First-principles data

* AlBN2 [P3m1], Ge substituting for B, 1 in 9: LDA (remark: doubtful: it includes the strain energy of another functional's geometry) substitution energy 2.8 eV
* BaNb7O9 [P4/mmm, No. 123], Cd(Nb) (site 1 of 3), 1 in 14: r2SCAN substitution energy 2.8 eV
* In2Ga4P3As3 [P1, No. 1], Mg(In) (next to 2 As and 2 P), 1 in 4: PET-OMAD-S (machine-learned potential) substitution energy -0.1 eV
* beta-indium monoselenide, Sc(In), 1 in 16: MS0 (remark: doubtful: it includes the strain energy of another functional's geometry) substitution energy -1.4 eV
* Hf3TaRu4 [P4/mmm, No. 123], Sc(Hf) (site 2 of 2), 1 in 12: PBEsol substitution energy -0.3 eV
* BaLa2ZnS5 [I4/mcm, No. 140], Sr(La), 1 in 8: r2SCAN+D3(BJ) substitution energy 2.2 eV
* Ga5Al2P4Sb3 [Cm, No. 8], Ge(Sb) (site 2 of 3), 1 in 9: LDA (remark: doubtful: it includes the strain energy of another functional's geometry) substitution energy 0.2 eV
* PtNiSi [P4/nmm, No. 129], In(Si), 1 in 8: BEEF-vdW substitution energy 1.6 eV
* Rb2ZnAsH [P21/m, No. 11], Al(Zn), 1 in 6: LDA (remark: doubtful: it includes the strain energy of another functional's geometry) substitution energy 0.4 eV
* NaZr2AsTe2 [R-3m, No. 166], Hf(Zr), 1 in 8: MS0 (remark: doubtful: it includes the strain energy of another functional's geometry) substitution energy 0.5 eV
* Ca3Pt2Rh2Ge4 [C2/m], Sn substituting for Ge (3-fold site), 1 in 12: r2SCAN+SOC (remark: doubtful: it includes the strain energy of another functional's geometry) substitution energy 0.5 eV
* B11 TiCu, Ta(Ti), 1 in 16: PET-OMat-S (machine-learned potential) substitution energy 0.4 eV